Within r2SCAN+rVV10, Ru_{Rh} in BiRhF6 [R-3] (1-in-4 replacement) is found to have a total magnetic moment per cell of 1 Bohr magnetons and a maximum atom-resolved spin moment of 0.729 Bohr magnetons. Within DFT-LDA, neutral V_{In} (site 2 of 2) in Li2In2SiS6 [Cc] (44-atom supercell) is found to have a total magnetic moment per cell of 1 Bohr magnetons and a maximum atom-resolved spin moment of 0.471 Bohr magnetons. Ga substituting for Fe (15-fold site) in Fe5Si3 [P63/mcm] (1 in 20) was studied in r2SCAN+rVV10 (remark: doubtful), where its total magnetic moment per cell equals 33.07 Bohr magnetons. Within r2SCAN meta-GGA, Li substituting for Zr in cubic BaZrO3 [Pm-3m] (1 in 8) (remark: doubtful: the moment doesn't fit the electron count, so bands are partly filled on this k-mesh) is found to have a total magnetic moment per cell of 2.85 Bohr magnetons and a maximum atom-resolved spin moment of 0.373 Bohr magnetons. Within PBEsol+D3, Se_{Br} in SiS2-type beryllium bromide (25% Se doping) is found to have a total magnetic moment per cell of 1 Bohr magnetons and a maximum atom-resolved spin moment of 0.334 Bohr magnetons. Neutral B_{i} in CoNiInSb [Pmma] (32-atom supercell) was studied in r2SCAN meta-GGA (remark: doubtful), where its total magnetic moment per cell equals 5.912 Bohr magnetons. Within mBEEF, Hf_{La} (19-fold site) in La2Ti2SiO9 [C2/m] (1-in-4 replacement) (remark: doubtful) is found to have a total magnetic moment per cell of 0.500 Bohr magnetons and a maximum atom-resolved spin moment of 0.338 Bohr magnetons. Within r2SCAN+rVV10, Fe_{Sn} in Sr2SnO4 (strontium orthostannate) [P42/ncm] (1-in-4 replacement) is found to have a total magnetic moment per cell of 4 Bohr magnetons and a maximum atom-resolved spin moment of 3.297 Bohr magnetons. Within DFT-LDA, neutral H_{i} in TaMoRh3Co3 [P-6m2] (24-atom supercell) is found to have a total magnetic moment per cell of 0.002 Bohr magnetons and a maximum atom-resolved spin moment of 0.000 Bohr magnetons. Bi_{Mo} in molybdenum trioxide-II [P21/m] (12.5% Bi doping) was studied in r2SCAN+rVV10, where its total magnetic moment per cell equals 1 Bohr magnetons. Within DFT-LDA, S_{O} in Cs2MoOBr5 [I4mm] (1-in-4 replacement) is found to have a total magnetic moment per cell of 4 Bohr magnetons and a maximum atom-resolved spin moment of 0.994 Bohr magnetons. Lu_{Sc} in BaSc2Ni9 [R-3m] (12.5% Lu doping) was studied in DFT (PBEsol) (remark: doubtful), where its total magnetic moment per cell equals 3.464 Bohr magnetons.